- perovskite SrTiO$_3$ with 1 Ti substituting for Sr and 1 Sr vacancy per 8 formula units, stress-free, lowest-energy arrangement identified: r2SCAN+rVV10 (remark: not checked against measurements) energy relative to 0.75 perovskite SrTiO3 + 0.375 rutile TiO2 335.6 meV per formula unit